When B diffusion along the (11-23)[1-100] symmetric tilt grain boundary in hcp Ru is calculated with r2SCAN (remark: this method missed its lab check), the segregation energy from its most stable site in bulk Ru (negative if bound) is -2.09 eV.